First-principles data

gaseous Te(OH)(OtBu)⁺, doublet, cation of: (tert-butoxo)(hydroxo)tellurium by ωB97X-D3(BJ) → E_ZPE 3.789 eV
gaseous Mg(OH)(dmap)⁺, doublet, rearranged, cation of: (1-dimethylamino-2-propoxo)(hydroxo)magnesium by ωB97X-D3(BJ) → E_ZPE 5.011 eV
gaseous YCl2(OSiMe3), name: dichloro(trimethylsiloxo)yttrium by ωB97X-D3(BJ) → E_ZPE 3.197 eV
gaseous P(NH2)(NHtBu)2⁺, doublet, cation of: aminobis(tert-butylamino)phosphine by ωB97X-D3(BJ) → E_ZPE 8.374 eV